First-principles data

Within PET-OMAD-S (machine-learned potential), cubic Ag2O is found to have a c11 of 79.57 GPa, a c12 of 86.67 GPa and a c44 of -2.71 GPa.

δ-ZrH2 [Fm-3m, cubic] was studied in PBE (remark: doubtful: the cell is unstable against strain in DFT), where its c11 equals 89.23 GPa, its c12 equals 155.8 GPa and its c44 equals -32.75 GPa.

Within PBE, CoPt [Pm-3m] (remark: doubtful: the cell is unstable against strain in DFT) is found to have a c11 of 115.8 GPa, a c12 of 252.0 GPa and a c44 of 121.7 GPa.

Within PET-OMat-S (machine-learned potential), TiO2 [P3121] is found to have a c11 of 92.70 GPa, a c12 of 55.80 GPa, a c13 of 66.68 GPa, a c33 of 102.5 GPa and a c44 of -8.67 GPa.

Within SevenNet-0 (machine-learned potential), GaHgLa [P-6m2, hexagonal] is found to have a c11 of 74.37 GPa, a c12 of 78.00 GPa, a c13 of 42.63 GPa, a c33 of 45.49 GPa and a c44 of 14.89 GPa.

BaAl2TiO6 [P4/mmm] was studied in rigid-ion Morse (force field), where its c11 equals 176.1 GPa, its c12 equals 243.9 GPa, its c13 equals 128.3 GPa, its c33 equals 298.9 GPa and its c44 equals 6.30 GPa.

Within RPBE, K2BrI [P4/mmm] is found to have a c11 of 29.59 GPa, a c12 of 0.95 GPa, a c13 of 1.33 GPa, a c33 of 29.05 GPa and a c44 of -0.53 GPa.

Within LDA, AlNaTe2 [I4/mcm, tetragonal] is found to have a c11 of 31.28 GPa, a c12 of 32.10 GPa, a c13 of 12.44 GPa, a c33 of 85.29 GPa and a c44 of 13.34 GPa.

Sn2Co3Ag3 [R3m, rhombohedral] was studied in SevenNet-l3i5 (machine-learned potential), where its c11 equals 197.4 GPa, its c12 equals 113.3 GPa, its c13 equals 90.52 GPa, its c33 equals 180.4 GPa and its c44 equals 14.09 GPa.

Co2Pd2SiGe [P-6m2] was studied in PET-OMat-S (machine-learned potential) (remark: not the ground state), where its c11 equals 92.79 GPa, its c12 equals 335.7 GPa, its c13 equals 99.09 GPa, its c33 equals 271.7 GPa and its c44 equals 33.76 GPa.

Within PET-OMat-S (machine-learned potential), IrIn [Pm-3m, cubic] (remark: doubtful: the cell is unstable against strain in DFT) is found to have a c11 of 155.7 GPa, a c12 of 183.9 GPa and a c44 of 79.84 GPa.

SbGaPAs [R3m] was studied in PET-MAD-S 1.6 (machine-learned potential), where its c11 equals 103.6 GPa, its c12 equals 27.66 GPa, its c13 equals 5.41 GPa, its c33 equals 31.38 GPa and its c44 equals -2.40 GPa.